Computed values

formula, symmetry, case, theory, result
V₂P₃O₁₀, P2₁/m, -, r2SCAN+U, bulk elastic modulus 123 GPa
ScAl₇N₈, Cm, -, r2SCAN meta-GGA, "aa component of the lattice thermal conductivity tensor at 300 K (BTE with r2SCAN force constants) 98.12 W/(m K); phonon thermal conductivity along b at 300 K from r²SCAN Boltzmann transport calculations 105.32 W/(m K); c-axis lattice thermal conductivity at 300 K from the Boltzmann transport equation with r2SCAN 101.06 W/(m K); mean free path above which phonons carry half of the heat at 300 K (Boltzmann transport, r²SCAN) 266.5 nm; r2SCAN-BTE orientationally averaged lattice thermal conductivity at 300 K in the isotopically pure limit 102.59 W/(m K); Γ_4ph/Γ_total of heat-carrying phonons at 300 K (r2SCAN, BTE) 1.8 %"
Nb₄GaGeC₂, P6̄m2, -, isotropic Eliashberg theory in r2SCAN, r2SCAN superconducting transition temperature from isotropic Eliashberg theory including any spin-orbit correction 0.5 K
σ-Ni₂P₂O₇, -, -, r2SCAN+U, ΔEf -2.10 eV per atom
Li₂ZrN₂, P3̄m1, -, "HSE06, on the structure from r2SCAN, of the electrons alone, at long wavelengths", refractive index n (HSE06) 2.519; birefringence at the HSE06 level 0.472
BaY2Si3O10, P21/m, -, r2SCAN meta-GGA, bulk elastic modulus 100 GPa
KMo₃S₃, P6₃/m, -, r2SCAN+rVV10, ΔEf -0.94 eV per atom
Y₂O₂S, P3̄m1, temperature: 600, "Boltzmann equation in PET-MAD, on a structure that the potential relaxed and DFT didn't", "Tr(κL)/3 at 600 K (BTE, ML interatomic potential) 6.48 W/(m K); BTE-calculated κ_latt in the direction of easiest heat flow at 600 K (ML interatomic potential) 7.18 W/(m K); lattice thermal conductivity along the least conductive direction at 600 K (BTE, machine-learned potential) 5.08 W/(m K); anisotropy factor κ_lat(max)/κ_lat(min) at T = 600 K from the BTE with MLIP force constants 1.41; orientation-averaged phonon thermal conductivity at 600 K excluding phonon-isotope scattering (BTE with MLIP force constants) 6.49 W/(m K); mode-averaged relative phonon linewidth ⟨Γ/ω⟩ (MLFF + BTE, 600 K) 2.70 %"
Sb₃Te₂(011̄2) slab, R3̄m, -, r2SCAN meta-GGA, E_surf 0.10 J/m^2
SrMn2P2, I4/mmm, -, r2SCANh, ΔEf -1.01 eV per atom
Al₈Se, I4/mmm, -, r2SCAN meta-GGA, V/N 16.8 Å³/atom
ScHf₂N₃, P3̄m1, -, "Meep, on r2SCAN", contrast of the reticle's dense line/space pattern 99.8 %; reticle-induced offset in best focus between two pitches 10.0 nm